DFT results

r2SCAN+rVV10 gives the 180° DW on (010) in o-ZrO2 (Pca21) (with the tetragonal pattern kept and the polar layers shifted by half a cell) a mean bond length d_av of Zr away from the domain wall of 2.160 Å, a mean bond distance around Zr atoms at the domain wall of 2.195 Å and a mean Zr bond length at the transition state for domain-wall motion of 2.242 Å.